Computed values

A Ga atom (bonded to 4 O at 1.82 to 1.89 Å) in amorphous oxide with a metal composition of In:Ga:Zn = 4:2:3 (quenched sample no. 4, free of defects) was studied in r²SCAN with semicore states (remark: such values missed their lab check; a learned potential made the glass), where its gallium-71 quadrupolar coupling C_Q equals 10.9 MHz.
Within r2SCAN meta-GGA, an O atom (bonded to 2 Ga and 2 Zn; 3.55 Å from the defect) at an O vacancy holding one H (charge +1; as H on metal; the missing O was bonded to 1 Ga and 3 Zn; nearest metals Ga at 1.8 Å, Zn at 1.9 Å, Zn at 2.4 Å, Zn at 3.0 Å and Zn at 3.2 Å) in amorphous Ga-Zn-O with Ga:Zn = 1:2 (remark: such values missed their lab check; a learned potential made the glass) is found to have an oxygen-17 quadrupolar coupling C_Q of 3.67 MHz and a quadrupolar asymmetry parameter η_Q of 0.36.